DFT results

cubic RbCdF3 by MS-B86bl (remark: doubtful) → directionally averaged hole effective mass (harmonic mean) 1.106 m_e
RbKZnS (space group F-43m) by r²SCAN → directionally averaged hole effective mass (harmonic mean) 0.726 m_e, G_H 9.45 GPa, E_Hill 24.43 GPa, elastic stiffness coefficient c11 29.42 GPa, elastic stiffness coefficient c12 14.71 GPa
InAl4P2As3 (space group Imm2, no. 44), using the InGa4P2As3 cell parameters by SCAN → directionally averaged hole effective mass (harmonic mean) 0.378 m_e
Mg2AlSbN4 (space group Pmn2_1, no. 31) by GGA-PBEsol → directionally averaged hole effective mass (harmonic mean) 1.394 m_e
Y4S3O4 (space group Amm2, no. 38), external pressure of 1.5 GPa by r²SCAN → directionally averaged hole effective mass (harmonic mean) 0.901 m_e
NaAu3HfTe4 (space group P-43m), +1.2% biaxial strain in the (001) plane by GGA-PBEsol → directionally averaged hole effective mass (harmonic mean) 0.302 m_e, ΔE vs. the undeformed cell 1.293 meV/atom, mean biaxial stress (tension positive) 0.593 GPa
Li10Zn4O9 (space group P4_2/nmc, no. 137), +1.5% (001) biaxial strain by r²SCAN → directionally averaged hole effective mass (harmonic mean) 1.809 m_e, ΔE vs. the undeformed cell 2.555 meV/atom, mean biaxial stress (tension positive) 2.861 GPa
PbMg2Cl6 (space group P-31m) by GGA-PBEsol (remark: doubtful) → directionally averaged hole effective mass (harmonic mean) 1.279 m_e